Computed values

Formula, Symmetry, Case, Functional, Remark, Result, observed
ordered MoSe0.25Te1.75, "P3m1, No. 156", +0.5% biaxial strain in the (0001) plane, rev-vdW-DF2, -, "hole conductivity effective mass (directional harmonic mean) 1.444 m0; E(ε) − E(0) 0.531 meV per atom; average in-plane normal stress (+ tensile, − compressive) 0.771 GPa", -
AsB2Ga2N3, "P-6m2, No. 187", on the lattice of Al2B2N3As, DFT (LDA), -, hole conductivity effective mass (directional harmonic mean) 0.148 m0, -
titanium dioxide, "P4_2/nmc, No. 137", at 8 GPa, DFT-PBEsol, doubtful, hole conductivity effective mass (directional harmonic mean) 1.055 m0, "TiO2 (anatase, I41/amd) at ambient pressure: hole mass 0.8 m_e (298 K)"
AlB3N4, "Imm2, No. 44", -, r2SCAN+D3(BJ), doubtful, hole conductivity effective mass (directional harmonic mean) 1.136 m0, -
KNaZn2F6, Fm-3m, -, DFT-PBE, doubtful, hole conductivity effective mass (directional harmonic mean) 1.138 m0, -
Ge3Hf3N8, "P-6, No. 174", -2% biaxial strain in the (0001) plane, DFT-PBEsol, -, hole conductivity effective mass (directional harmonic mean) 1.305 m0, -
I6KPtRb, "F-43m, No. 216", +1.5% uniaxial strain along [111], DFT-PBEsol, doubtful: the gap is so narrow that the bands may be inverted, hole conductivity effective mass (directional harmonic mean) 0.731 m0, -
Cd3InAlO6, R3m, -, DFT-r2SCAN, -, hole conductivity effective mass (directional harmonic mean) 1.013 m0, -
HfLaLiO6Ti, "F-43m, No. 216", at 10 GPa, DFT-r2SCAN, doubtful, hole conductivity effective mass (directional harmonic mean) 1.380 m0, -
C2CuInO6, "R-3, No. 148", -, revPBE, doubtful, hole conductivity effective mass (directional harmonic mean) 4.877 m0, -
HfO8Sn3, "C2/m, No. 12", +0.8% biaxial strain in the (001) plane, DFT-PBE, -, hole conductivity effective mass (directional harmonic mean) 1.663 m0, -
wurtzite GaP, P63mc, -, TASK, -, hole conductivity effective mass (directional harmonic mean) 0.312 m0, GaP (F-43m): hole mass 0.6 m_e (single value)
Ba2O9SrTi3, "P4mm, No. 99", "-2.4% biaxial strain in the (001) plane, other dimensions held", DFT-PBE, -, "hole conductivity effective mass (directional harmonic mean) 1.550 m0; average in-plane normal stress (+ tensile, − compressive) -10.53 GPa", -
HfPtSn, F-43m, on the lattice of TiPtSn, DFT-r2SCAN, -, hole conductivity effective mass (directional harmonic mean) 0.398 m0, -
tungsten trisulfide, "P4/ncc, No. 130", -, DFT-PBEsol, -, hole conductivity effective mass (directional harmonic mean) 1.634 m0, -
Na2O6SbTa, "R-3, No. 148", -, DFT-PBE, -, hole conductivity effective mass (directional harmonic mean) 2.551 m0, -
cubic perovskite lead metastannate, "Pm-3m, No. 221", -1% uniaxial strain along [001], DFT-PBEsol, doubtful, hole conductivity effective mass (directional harmonic mean) 1.408 m0, -
MgO8SnV2, "Amm2, No. 38", -, DFT-PBE, doubtful, hole conductivity effective mass (directional harmonic mean) 1.524 m0, -
GaN3ScY, "P3m1, No. 156", -, DFT-PBEsol, -, hole conductivity effective mass (directional harmonic mean) 0.613 m0; shear modulus (VRH average) 81.13 GPa; Young's modulus (Voigt–Reuss–Hill average) 213.8 GPa; C11 347.9 GPa; C12 140.2 GPa, -
Al2N4ScY, "Pmmm, No. 47", -, DFT-PBEsol, -, hole conductivity effective mass (directional harmonic mean) 0.297 m0, -
defect chalcopyrite cadmium gallium selenide, -, "-3% biaxial strain in the (001) plane, other dimensions held", DFT-r2SCAN, -, "hole conductivity effective mass (directional harmonic mean) 0.321 m0; E(ε) − E(0) 13.61 meV per atom; average in-plane normal stress (+ tensile, − compressive) -2.805 GPa", -
Ba2O6SnTi, "Amm2, No. 38", +1% uniaxial strain along [001], DFT-r2SCAN, doubtful, hole conductivity effective mass (directional harmonic mean) 1.178 m0, -
ordered In0.5Al0.5P, "R3m, No. 160", -2.4% uniaxial strain along [11-20], r2SCAN+rVV10, -, hole conductivity effective mass (directional harmonic mean) 0.298 m0; E(ε) − E(0) 4.706 meV per atom; uniaxial stress σ (positive in tension) -2.768 GPa, -
GaN6Y5, "Cm, No. 8", -, DFT-PBE, -, hole conductivity effective mass (directional harmonic mean) 0.434 m0, -
GaO7ScSi2, "C2, No. 5", -, PW91, -, hole conductivity effective mass (directional harmonic mean) 2.164 m0, -
LaO9Ta3, "C2/m, No. 12", +0.8% uniaxial strain along [001], DFT-PBEsol, doubtful, hole conductivity effective mass (directional harmonic mean) 1.633 m0, -
O6Pb2SnZr, "R3m, No. 160", -, DFT (LDA), -, hole conductivity effective mass (directional harmonic mean) 0.811 m0, -
calcium lanthanum sulfide, "I-42d, No. 122", -, DFT-PBEsol, -, hole conductivity effective mass (directional harmonic mean) 0.797 m0, -
CsRbSnF6, P3m1, "+2% biaxial strain in the (10-10) plane, other dimensions held", GLLB-SC, -, hole conductivity effective mass (directional harmonic mean) 2.772 m0, -
ordered Mo0.75W0.25S2, "Pmm2, No. 25", -, PBE+D3(BJ), -, hole conductivity effective mass (directional harmonic mean) 0.701 m0, -
SnGe3Si2N8, Pm, +1.5% biaxial strain in the (001) plane, PBE+D3(BJ), -, "hole conductivity effective mass (directional harmonic mean) 1.845 m0; E(ε) − E(0) 4.410 meV per atom; average in-plane normal stress (+ tensile, − compressive) 3.733 GPa", -
ordered Sn0.5Ge0.25Si0.25O2, "Cmm2, No. 35", -, DFT (LDA), -, hole conductivity effective mass (directional harmonic mean) 1.426 m0, -